reaction SiH4* → SiH3* + H* on Si-terminated MnP-type RhSi(011) (axes b < a < c) precovered with 4.4 PF3 per nm², 1.58 nm² surface supercell / optB88-vdW//rev-vdW-DF2 (remark: the same calculation in rev-vdW-DF2 missed its lab check on clean surfaces' barriers; an adsorbed state may be short-lived; it may split as it lands; no saddle was found on the path) / energy of the proposed path's top above the adsorbed reactant: 0.09 eV
MgZnO2 (Pmc21) with Ge on 12.5% of the Zn sites (2.6×10²¹ cm⁻³), ordered alloy, periodic array of neutral dopants, at the undoped r2SCAN lattice, site symmetry m, no spin-orbit coupling / r²SCAN (remark: not checked against measurements; the host is distorted throughout the cell; another form is close in energy, and other methods may prefer it) / band velocity relative to the undoped band's (corrected for the array's band folding, conduction band, at the level that one electron per dopant would reach): 0.80 / spectral weight kept by the unfolded band (conduction band, at the level that one electron per dopant would reach): 78 % / share of the band on Ge (conduction band, at the level that one electron per dopant would reach): 7.1 % / share of the band on the replaced atom before doping (conduction band, at the level that one electron per dopant would reach): 3.9 %
amorphous In-Ga oxide (In:Ga = 1:2), O atom (bonded to 3 Ga at 1.87 to 2.02 Å), defect-free, quenched sample 6 / HSE06 on r2SCAN geometries (remark: such values missed their lab check; a learned potential made the glass) / quadrupole coupling C_Q of ¹⁷O: 5.55 MHz
unmodified (-111) face of monoclinic-phase HfO₂, etch step *HfF + HF(g) → *HfF-F + H (on 1 O), where F is shared with Hf (HF splitting its H-F bond; once the site has reacted with 1 HF), surface unit cell of 1.31 nm² / ωB97M-V//r2SCAN+rVV10 (remark: not checked against measurements) / adsorption energy before reaction (negative if bound): -1.21 eV / reaction energy (from the separated reactants to the product): -1.46 eV